## ZrN in Fm3̄m, interstitial Sn diffusion
optB86b-vdW on r²SCAN geometries results
remark: not checked against measurements
3D migration barrier: 2.94 eV
solution energy at the highest saddle point, relative to bulk Sn: 15.11 eV
true interstitial energy above the ground-state configuration on a host lattice site: 2.57 eV
direct interstitial hopping barrier (no intermediate substitutional configuration): 0.39 eV

## NiSi in Pnma, Ga migration by the vacancy mechanism, on Si's site, paired with a vacancy of Si, axes b < a < c
optB86b-vdW on r²SCAN geometries results
remark: not checked against measurements; an upper bound; activation energies built on it missed their lab check
migration energy along [010]: 1.48 eV
upper bound on the 3D migration barrier: 1.54 eV
E_saddle,max (solute hops) − E_min (solute–vacancy pair): 0.57 eV

## diffusion of the Si self-interstitial along the coincidence interface of B20 CoSi(001) with Ru(0001), commensurate 5:15 supercell, rotated 11.6°, with Ru strained 2.5%/-1.4%
PBEsol results
remark: the same calculation in r2SCAN missed its lab check; an idealized interface; not relaxed in its magnetic state; the interface was relaxed in a higher electronic state
migration barrier along [100]: 1.85 eV
migration barrier along [010]: 1.85 eV

## adsorbed hafnium atom on the Al-terminated (101) facet of Al₃Hf in the D0_22 phase, non-reconstructed surface, lowest-γ termination
r2SCAN results
remark: this method missed its lab check on pure metals' adatoms; its lowest form is Hf on Al's site plus Al adatom; may include the magnetism of the slab's underside; uses lower magnetic states in which it wasn't relaxed
migration barrier along [010]: 0.84 eV
Q∥ (E_f + Em) for diffusion parallel to [010], stoichiometric crystal at 300 °C: 2.29 eV
Em along [010] (from the lowest metastable state on the path): 0.35 eV

## InGaZnO4 in P2/m, N migration by the interstitial mechanism, with its cations ordered, path: the lowest for long-range travel along one line, charge -1
HSE06 results
remark: not checked against measurements
migration energy: 1.36 eV

## CaSi in Cmcm, V_Ca-V_Si divacancy
RPBE results
remark: the same calculation in r2SCAN missed its lab check on diffusion in compounds; a lower path may exist; uses lower magnetic states in which it wasn't relaxed
a-axis diffusion barrier: 2.15 eV
total activation enthalpy of diffusion along [100], ΔHf + ΔHm, at stoichiometry and 300 °C: 4.03 eV
Em along b: 2.31 eV
b-axis diffusion activation energy, E_f + Em, stoichiometric crystal at 300 °C: 4.19 eV

## alpha-quartz SiO₂, diffusion of O-site S via O vacancies, path: the lowest for long-range travel along one line, charge 0
HSE06 results
remark: not checked against measurements
migration energy: 5.08 eV

## Al vacancy on Al/Ni-terminated D513 Ni2Al3(01-11), non-reconstructed surface, lowest-γ termination
RPBE results
remark: the same calculation in r2SCAN missed its lab check on pure metals' adatoms; its lowest form is Ni vacancy plus Ni on Al's site; a lower form of the defect may exist; this ideal face wouldn't be stable in equilibrium
migration barrier along [100]: 0.47 eV
Q∥ (E_f + Em) for diffusion parallel to [100], stoichiometric crystal at 300 °C: 1.83 eV
Em along [100] (from the lowest metastable state on the path): 0.47 eV
hopping barrier across [100]: 1.32 eV
Arrhenius activation energy for diffusion (formation + migration) at right angles to [100], stoichiometric material at 300 °C: 2.68 eV
energy barrier for migration transverse to [100] from the lowest metastable minimum on the path: 1.32 eV